Calculated properties

Task: estimate the hybrid DFT (HSE06) result for the hydrogen-hafnium pair (H_i–Hf_Al) in 2H-aluminum nitride (charge +1, spin 1/2, about Cs symmetry, nucleus: Al with 4 N at 1.88 to 1.90 Å, 4.06 Å from the atom with the most spin) (remark: this charge is never the stable one; the isotropic part lacks core polarization).
Answer: a_iso(²⁷Al) 20.0 MHz and axial part b of the aluminum-27 hyperfine interaction (A∥ = A_iso + 2b) 2.25 MHz

Task: estimate the DFT (r2SCAN) result for vacancy-assisted sodium migration in titanium silicon carbide [No. 194] (on Si's site, paired with a vacancy of Si).
Answer: net atomic charge of Na from Bader analysis, lowest-energy state 0.69 e, Na magnetic moment in the lowest-energy configuration 0.1 Bohr magnetons, relaxation volume Ω_rel of the lowest-energy state 7.8 Å³, closest Na-Ti contact in the lowest-energy structure 2.78 Å, closest Na-Si contact in the lowest-energy structure 3.01 Å and closest Na-C contact in the lowest-energy structure 3.60 Å

Q: What does harmonic transition-state theory on r2SCAN+rVV10//rev-vdW-DF2 give for the reaction dmap* → CH3N(CH2)CH2CH(CH3)O* + H* on Al/Cu-terminated θ-CuAl2(101) (dmap: 1-dimethylamino-2-propoxide) (remark: the same calculation in rev-vdW-DF2 missed its lab check on barriers; the surface itself rearranges)?
A: The log10 of the reverse reaction rate per site in s⁻¹ at unit coverages and 300 °C is 3.8.

Task: estimate the TASK result for a Si vacancy close to the SiO2/strained Si0.75Ge0.25(110) interface (in-plane lattice constant of Si) (2.9 Å into the Si0.75Ge0.25 from interface 1, at a site bonded to 2 Ge + 2 Si) (remark: one site in one model; includes a wider rearrangement of the stack; its rebonding leaves an atom further out short of a bond; not converged with the cell's size; the same calculation in HSE06 missed its lab check).
Answer: Fermi level position above the Si0.75Ge0.25 VBM where the stable charge state changes between 0 and -2 0.57 eV

Q: What does hybrid DFT (HSE06) give for the hydrogen-yttrium pair (H_i–Y_La) in A-lanthanum oxide (charge 0, spin 1/2, about Cs symmetry, nucleus: La with 7 O at 2.36 to 2.76 Å, 4.81 Å from the atom with the most spin, mean of 2 alike) (remark: this charge is never the stable one; the isotropic part lacks core polarization)?
A: The ¹³⁹La isotropic hyperfine coupling constant is 23.2 MHz and the b(¹³⁹La) (A∥ = a_iso + 2b) is 3.64 MHz.

Task: estimate the HSE06 on r2SCAN geometries result for a Ga atom (bonded to 5 O; 3.79 Å from the defect) at an O vacancy (charge +2; the missing O was bonded to 1 In and 2 Ga; nearest metals Ga at 1.9 Å, In at 2.2 Å, Ga at 2.3 Å, Ga at 3.2 Å and Ga at 3.3 Å) in amorphous In-Ga-O with In:Ga = 1:5 (remark: such values missed their lab check; a learned potential made the glass).
Answer: ⁷¹Ga quadrupolar coupling constant C_Q 15.9 MHz

Task: estimate the r2SCAN-D4/SMD//B3LYP-D4 result for the reaction Ga(OH)2(H2O)-OGa(OH)2(H2O) + CH3COOH (aq, Ga-O cleavage, Ga2O3 cluster model) (3 further explicit waters, etchant at 1 mol/L, a path on which the metal first binds the new group) (remark: this method missed its lab check; the change with temperature is unreliable; the metal has fewer neighbors than in many solids, so may react far more easily than its film; the metal may hold too few waters; ωB97M-V's barriers on metals are below measured ones; forms with a further bridge, which can be much lower, were left out).
Answer: log10 of the Eyring rate constant per bond (s⁻¹) at 80 °C and 1 M etchant 5.6

Q: What does r2SCAN+rVV10 give for the etch step *Ru + *Br → RuBr(g) (the Ru is an adatom, and takes Br from the terrace) on RuAl(110) with 1.0 Br per nm² on the terrace (1.00 nm² cell) (remark: not checked against measurements; its electronic state is in doubt; r2SCAN+rVV10's magnetism here may be an artefact; the open-shell product is less sure)?
A: The highest overall barrier between any state and a later state, with the desorption step counted is 5.36 eV.

Q: What does r2SCAN ΔSCF on r2SCAN+rVV10 geometries give for a surface Si atom (bonded to Si and 2 Ge, and to N of the adsorbate; 1.9 Å below the adsorbate-free surface's top heavy atom) beside reacted Hf(NMe2)4 (turned into C8H24ClHfN4 (with Cl from the slab, on Si)) on Si0.5Ge0.5(100)-(2×1), with one Cl on each dimer atom (coverage 0.82 per nm²) (remark: its lab check passed, but had no case like this; one random arrangement of the alloy; other products may be lower)?
A: The initial-state contribution to the substrate-referenced silicon 2p3/2 binding-energy shift is 0.56 eV.

Q: What does HSE06-D3(BJ)//r2SCAN+rVV10 give for the ligand transfer F* + SiCl(CH3)3 → Cl* + SiF(CH3)3, which hands Cl to a top Al atom (originally bonded to 3 O and 3 F) on F-terminated α-Al2O3(0001) (15.3 F/nm²) (1.37 nm² cell) (remark: r2SCAN+rVV10 missed its lab check on barriers; a lower path may exist; a surface atom is also pulled from its site)?
A: The activation energy Ea, referenced to the adsorbed state is 2.86 eV, the energy of the transition state relative to the isolated reactants is 2.43 eV, the reverse barrier height referenced to an intermediate is 2.76 eV and the highest overall barrier between any state and a later state, with the desorption step counted is 2.86 eV.

Task: estimate the ωB97X-D3(BJ) result for the gas-phase protolysis Pt(CH3)3Cp + HI → Pt(CH3)2CpI + CH4.
Answer: singlet TS entropy with respect to the isolated reactants (step 1 of 2, 298 K, 1 bar) -166.4 J/(mol K) and ZPE correction to the TS enthalpy relative to the isolated reactants (singlet surface, step 1 of 2) 5.0 kJ/mol

Q: What does DFT-PBEsol give for (Sr, Zr) co-doped layered hexagonal GaN with 4.17% Sr and 4.17% Zr on the cation sites, layers held flat (stress-free, one quasi-random Ga44Sr2Zr2N48 cell) (remark: not checked against measurements)?
A: The relative energy (wurtzite phase = 0) is 403.0 meV per formula unit.

Q: What does DFT (r2SCAN) give for an O atom (bonded to 2 Ga; to 1 In and 2 Ga without the defect; 1.55 Å from the defect) at interstitial H (charge -1; as a hydroxyl; nearest metals Ga at 2.4 Å, Ga at 2.5 Å, Ga at 2.5 Å, In at 2.9 Å and Ga at 3.2 Å) in amorphous In-Ga-O with In:Ga = 1:2 (remark: not checked against measurements; a learned potential made the glass; metals trap two of the electrons, and in HSE06 such forms are almost never as stable as charge +1; without the cell's charged background, about 0.2 eV higher per unit of positive charge; with the core hole its sign may differ)?
A: The initial-state chemical shift of the O 1s binding energy from its mean in the defect-free film is -0.52 eV and the initial-state oxygen 1s core-electron binding energy minus that of the same atom without the defect is -0.68 eV.

Task: estimate the DFT (r2SCAN) result for aluminum arsenide [No. 216] (under a constant hydrostatic pressure of 4 GPa, in tension along [111], other stresses relaxed, stress and strain counted from the hydrostatic state).
Answer: Al-As bond length (most elongated bond of this type) under a tensile strain of 12.5% 2.631 Å, Al-As bond length (most elongated bond of this type) under a tensile strain of 15% 2.697 Å, Al-As bond length (most elongated bond of this type) under a tensile strain of 17.5% 2.773 Å, Al-As bond length (most elongated bond of this type) under a tensile strain of 20% 2.862 Å and Al-As bond length (most elongated bond of this type) under a tensile strain of 22.5% 2.963 Å

Q: What does DFT (r2SCAN) give for an O atom (bonded to 4 In; 3.36 Å from the defect) at interstitial H (charge -1; as a hydroxyl; nearest metals In at 2.5 Å, In at 2.5 Å, In at 2.6 Å, In at 2.9 Å and In at 2.9 Å) in amorphous In-Zn-O with In:Zn = 5:1 (remark: not checked against measurements; a learned potential made the glass; the structure isn't a minimum in HSE06; it may ionize in a larger cell; metals trap two of the electrons, and in HSE06 such forms are almost never as stable as charge +1; includes a lasting rearrangement of the glass; without the cell's charged background, about 0.2 eV higher per unit of positive charge; with the core hole its sign may differ)?
A: The initial-state chemical shift of the O 1s binding energy from its mean in the defect-free film is 0.28 eV and the initial-state oxygen 1s core-electron binding energy minus that of the same atom without the defect is 0.19 eV.

Q: What does ωB97X-D3(BJ) give for the reactant complex of the gas-phase oxidative addition Rh(C2H4)Cp + HF → RhH(C2H4)CpF (singlet)?
A: The ΔS(298 K, 1 bar) relative to separated reactants is -113.6 J/(mol K) and the Hirshfeld group charge Q of the atoms originating from the first reactant is -0.08 e.

Q: What does RPBE//r2SCAN+rVV10 give for the etch step (*Ge)3GeI + HI(g) → (*Ge)2GeI2 + *GeH (HI breaking the Ge-Ge back bond) on H-terminated Ge(111) with one H per top-layer Ge atom (1.25 nm² cell) (remark: not checked against measurements)?
A: The energy of adsorption before the reaction step (negative if bound) is 0.05 eV and the reaction energy ΔE = E(product) − E(separated reactants), most favorable site found is 1.24 eV.

Q: What does r2SCAN ΔSCF on r2SCAN+rVV10 geometries give for a Cl atom (bonded to W, and to Al of the surface; Cl-W 2.43 Å, Cl-surface Al 2.34 Å; one of 2 alike) of intact adsorbed WOCl4 on bare NiAl(110) (coverage 1.08 per nm²) (remark: its lab check passed, but had no case like this; partly dissociated, with a bond stretched by over 18%)?
A: The Cl 2p3/2 binding energy (referenced to the Fermi level, calibrated to one measured line) is 198.92 eV.

Task: estimate the RPBE//r2SCAN+rVV10 result for the etch step (*N)2(*NH)SiCl + HF(g) → (*N)2SiClF···*NH2 (HF adding across the Si-N back bond (to *NH)) on NH2/NH-terminated β-Si3N4(0001) (6.0 NH2/nm², 6.0 NH/nm²) (1.50 nm² cell) (remark: not checked against measurements).
Answer: energy change on adsorption of the intact reactant (negative if bound) -0.47 eV

Task: estimate the TASK on r2SCAN geometries result for Si-substituted AlSb (F-43m, Al-site dopant fraction 6.25%, dopant concentration 1.1×10²¹ cm⁻³) (periodic array of neutral dopants, at the undoped r2SCAN+rVV10 lattice, no spin-orbit coupling) (remark: not checked against measurements).
Answer: calculated mean energy of the in-gap dopant band (minority spin, VBM = 0) 2.06 eV, calculated lowest energy of the in-gap impurity band in the minority-spin channel with respect to the valence band edge 1.66 eV, calculated upper limit of the minority-spin band of impurity gap states above the valence-band maximum (VBM) 2.20 eV, band filling of the minority-spin impurity states in the gap 9 %, Si-projected weight of the in-gap impurity band (minority spin) 20 % and contribution from the neighbours of Si to the impurity band in the band gap (minority spin) 44 %

Task: estimate the hybrid DFT (HSE06) result for the gallium-arsenic pair (Ga_Si–As_Si) in quartz (silica) [No. 154] (charge +1, spin 1/2, about C1 symmetry, nucleus: O with 1 Si at 1.70 Å and 1 Ga at 1.94 Å, with the most spin) (remark: HSE06, which gave the structure, may spread the hole too far).
Answer: net p-electron spin within the atom's projector augmented-wave sphere 0.677 electrons

Task: estimate the ωB97M-V/SMD//B3LYP-D4 result for the aqueous cleavage of the Si-Sb bond of SiH2(OH)-SbH2 (a cluster model of antimony-doped silicon) by water (helped by H3PO4) (3 further explicit waters, etchant at 1 mol/L, direct path with no adduct) (remark: this method missed its lab check).
Answer: free energy of activation ΔG_act (25 °C, max. rise from reactants or any prior minimum) 76.0 kJ/mol, log10 of the Eyring rate constant per bond (s⁻¹) at 25 °C and 1 M etchant -0.5 and log k2 (Eyring, per bond, k2 in M⁻¹ s⁻¹, 25 °C, infinite dilution) -0.5

Q: What does r2SCAN-D4/SMD//B3LYP-D4 give for the aqueous cleavage of the B-O bond of B(OH)F-OSi(OH)3 (a cluster model of borosilicate glass) by HF with H3PO4 (3 further explicit waters, etchant at 1 mol/L, its parts already together, associative path) (remark: this method missed its lab check; the change with temperature is unreliable; rough, as its top isn't a saddle)?
A: The log10(k_Eyring/s⁻¹) per bond at 80 °C with 1 mol/L pre-associated etchant is 5.6 and the log10(k_Eyring/s⁻¹) per bond at 160 °C with 1 mol/L pre-associated etchant is 6.4.

Q: What does DFT (r2SCAN) give for one impact of a neutral 15 eV Ar atom on Si(100)-(2×1) with F-saturated dimers (1 F on each dimer Si) (incident along the normal, aimed at a point 0.1 Å from the middle of the widest gap between the top atoms, on a line that passes 1.89 Å from Si 1.2 Å below the top and 0.15 Å from Si 2.5 Å below the top, slab at 0 K) (remark: not checked against measurements; one trajectory, not a mean)?
A: The energy of the relaxed post-impact slab and all outgoing species at rest, relative to the initial slab plus the isolated projectile is 5.70 eV.

Q: What does HSE06 on r2SCAN geometries give for an O atom (bonded to 1 In and 2 Ga; to 2 In and 2 Ga without the defect; 1.54 Å from the defect) at an O vacancy (charge +2; the missing O was bonded to 1 In and 2 Ga; nearest metals Ga at 1.9 Å, Ga at 2.1 Å, In at 2.1 Å, In at 3.3 Å and Ga at 3.5 Å) in amorphous phase of In-Ga-Zn-O with 3:2:1 cation stoichiometry (remark: such values missed their lab check; a learned potential made the glass; includes a lasting rearrangement of the glass)?
A: The electric quadrupole coupling constant C_Q of the O-17 nucleus is 4.96 MHz.

Q: What does PBE0-D3(BJ)//ωB97X-D3(BJ) give for the gas-phase dissociative ionization e⁻ + TePh2 → TePh + Ph⁺ + 2 e⁻ (remark: not checked against measurements)?
A: The thermochemical threshold Eth(0 K) is 10.87 eV.

Q: What does DFT (r2SCAN) give for the oxygen-carbon pair (O_N–C_B) in hexagonal boron nitride (at the measured lattice, charge 0, Cs symmetry, atom: the defect's O, with 2 B as neighbours)?
A: The B–O–B valence angle is 122 deg.

Q: What does ωB97M-V/SMD//B3LYP-D4 with no outer waters give for [Hf(C2H3O2)(OH)2(H2O)4]⁺ in aqueous solution (distorted dodecahedral, singlet, ligand bound by 2 carboxyl O; ligand, in any protonation state: acetate)?
A: The lowest hafnium–carboxyl oxygen Wiberg bond order is 0.31, the WBI_max for Hf–O(carboxyl) is 0.36, the minimum hafnium–hydroxide Wiberg bond index is 0.81, the highest Wiberg bond index (WBI) between Hf and a hydroxide ligand is 0.83, the WBI_min(Hf–OH2) is 0.29 and the largest Wiberg index between hafnium and any aqua ligand is 0.34.

Q: What does RPBE give for one phosphorus atom captured by a single vacancy in cobalt [No. 225] (ferromagnetic, P next to 12 Co)?
A: The P vibrational energy ħω (lowest of three modes, frozen host lattice) is 20 meV, the P vibrational energy ħω (middle of three modes, frozen host lattice) is 20 meV and the highest vibrational mode energy ħω of P (host atoms fixed) is 20 meV.

Task: estimate the r2SCAN+rVV10 result for a near-interface V_O–H complex for a-Al2O3 on SnO(001) (2.7 Å into the SnO from interface 1) (remark: one site in one model; includes a wider rearrangement of the stack; the passivant doesn't stay bonded at the defect; an unsure charge correction; its depth differs with its charge; not checked against measurements).
Answer: E_bind(H) (relative to the isolated atom, εF at the VBM of SnO, positive if exothermic) 2.87 eV, H binding energy Eb (free-atom reference, positive if bound, EF at SnO midgap) 2.87 eV and E_bind(H) (isolated-atom reference, exothermic positive, EF = E_CBM of SnO) 2.87 eV

Q: What does hybrid DFT (HSE06) give for Ce on Zn's site in MgZnO2 [Pmc21] (an ordered alloy) (remark: a further charge may be stable; not checked against measurements)?
A: The max. stable charge state q is 2 e and the minimum stable charge state is 0.00 e.

Q: What does hybrid DFT (HSE06) give for an interstitial iron atom (Fe_i) in monoclinic hafnium oxide (net spin 3 μB at charge +3 and 4 μB at charge +2) (remark: a lower electronic state was found; from an extrapolated curve; such barriers missed their lab check, and real ones can be far lower)?
A: The classical electron trapping barrier from configuration-coordinate potential energy curves, defect charge +3 before capture is 1.15 eV.